compound	space group	method	refractive index n (HSE06)	birefringence Δn calculated with HSE06
RbLu2F7	Cmmm	HSE06, on the structure from r2SCAN, of the electrons alone, at long wavelengths	1.445	0.010